According to hybrid DFT (HSE06), an interstitial Mo atom (Mo_i) in α-Al2O3 (charge +1, spin 1/2, about Ci symmetry, nucleus: Al with 6 O at 1.84 to 1.97 Å, 3.69 Å from the atom with the most spin, mean of 2 alike) (remark: the isotropic part lacks core polarization) has a ²⁷Al isotropic hyperfine coupling constant of 8.86 MHz and a b(²⁷Al) = (A_∥ − A_iso)/2 of 0.82 MHz.
At the hybrid DFT (HSE06) level, a Pd-on-Al substitution (Pd_Al) in AlN (charge -1, spin 1, about Cs symmetry, nucleus: Al with 4 N at 1.85 to 1.91 Å, 3.09 Å from the atom with the most spin, mean of 2 alike) (remark: the isotropic part lacks core polarization) shows a ²⁷Al isotropic hyperfine coupling constant of -3.56 MHz and a b(²⁷Al) = (A_∥ − A_iso)/2 of 0.43 MHz.